Computed values

compound  space group  case  theory  remark  result
LuAl  Pm-3m  -  GGA-PBEsol  -  average DOS within approximately ±0.4 eV of the Fermi level 0.445 states/eV per atom; highest Gamma-point phonon wavenumber of the calculated cell 267.2 cm⁻¹
tetragonal YLi5F8  #119  -  r²SCAN  without LO-TO splitting  ω_max(Γ) 560 cm⁻¹
rhombohedral Mg2SSe  #166  +1% biaxial strain in the (0001) plane, other dimensions held  r²SCAN  -  lowest zone-center optical phonon frequency (negative if imaginary) 131.3 cm⁻¹
cubic Y4C3  #220  -  HSE  -  calculated band gap Eg 1.16 eV